Calculated properties

LDA run on Zr3RuW2Si3 (Amm2) (remark: doubtful: it includes the strain energy of another functional's geometry) finished: energy of mixing from ZrRuSi and ZrWSi in the P-62m structure = -26.89 meV/atom